First-principles data

## GaLu7O32Ta8 [C2]
r²SCANh results
magnetization M: 0.0 μB/atom

## Er4S3 [R-3m]
DFT-r2SCAN results
remark: 4f moments left out
magnetization M: 0.0 μB/atom

## HfSe [P-6m2]
DFT-r2SCAN results
magnetization M: 0.0 μB/atom

## TiW7 [P4/mmm]
DFT-r2SCAN results
magnetization M: 0.0 μB/atom

## CaBi6O4(PO4)4 [P-1]
DFT-HSE06 results
magnetization M: 0.0 μB/atom

## Ge2HN3 [Cmc21]
DFT-HSE06 results
magnetization M: 0.0 μB/atom

## ScZr11 [P6/mmm]
DFT-r2SCAN results
magnetization M: 0.0 μB/atom

## LuO3Y [P63cm]
DFT-r2SCAN results
magnetization M: 0.0 μB/atom

## Ga2SiSe [I-42d]
r²SCAN+rVV10 results
magnetization M: 0.0 μB/atom

## Ca3Fe12MnO48Ti16 [Cm]
r²SCAN+U results
magnetization M: 0.5 μB/atom

## orthorhombic CaO3Zr [Pnma]
r²SCAN0 results
magnetization M: 0.0 μB/atom

## CoNiSb6 [C2/m]
r²SCAN+rVV10 results
magnetization M: 0.0 μB/atom

## InSbSe [C2/m]
r²SCAN+rVV10 results
magnetization M: 0.0 μB/atom

## AlC2SiV4 [P-6m2]
DFT-r2SCAN results
magnetization M: 0.0 μB/atom

## BrI2Rb3 [Immm]
r²SCAN+rVV10 results
magnetization M: 0.0 μB/atom

## Ag4Sn3Se8 [P4132]
r²SCAN+rVV10 results
magnetization M: 0.0 μB/atom

## CdP4 [P21/c]
DFT-r2SCAN results
magnetization M: 0.0 μB/atom

## Ni2O5S [C2/m]
DFT-HSE06 results
remark: the magnetic order is undecided
magnetization M: 0.0 μB/atom

## Sr7AgPd24O32 [Im-3]
DFT-r2SCAN results
magnetization M: 0.0 μB/atom

## AgBC4N4 [P-43m]
DFT-r2SCAN results
magnetization M: 0.0 μB/atom

## vacancy-ordered double perovskite Br6Rb2Sn [Fm-3m]
DFT-r2SCAN results
magnetization M: 0.0 μB/atom

## F48MnPb7Rb24 [P-1]
DFT-r2SCAN results
magnetization M: 0.0 μB/atom

## K4P2Zn [R-3m]
DFT-r2SCAN results
magnetization M: 0.0 μB/atom

## MoNb3Se8 [Pm]
rev-vdW-DF2 results
magnetization M: 0.0 μB/atom